The recoil ejection of HfCl2 from the surface of amorphous HfO2 with 6.7 OH per nm², then modified (added HCl: 5.0 per nm²) (Hf at z_top − 1.85 Å (z_top = highest atom), HfCl2 kicked as one unit along the outward normal, bonded to the surface via 4 Hf-O and 1 Hf-Cl, A = 1.19 nm², T = 0 K) was studied in r2SCAN (remark: a learned potential made the glass), where its ⟨d(Hf-O)⟩ to the surface before the kick equals 2.13 Å, its Hf–Cl bond length to the surface before the recoil equals 2.67 Å, its group-internal mean Hf–Cl bond length, pre-kick equals 2.52 Å, its net Bader charge on the group before the kick equals 1.19 e, its Bader partial charge on the recoil hafnium atom before it is kicked equals 2.56 e and its mean Bader charge ⟨q_Cl⟩ of its bonding partners before the recoil equals -0.71 e.